* CsWPt$_5$Tl$_2$ (space group P4/mmm): r2SCAN+rVV10 mean atomic volume 22.6 Å³ per atom